| Compound | Symmetry | Theory | Elastic constant C44 [GPa] | Poisson's ratio (Hill average) | Longitudinal speed of sound in a polycrystal [km/s] | Transverse speed of sound in a polycrystal [km/s] | Elastic Debye temperature [K] |
|---|---|---|---|---|---|---|---|
| Co2AuSn4 | R-3m | PET-OMat-S (machine-learned potential) | 43.32 | 0.322 | 3.906 | 2.001 | 246.2 |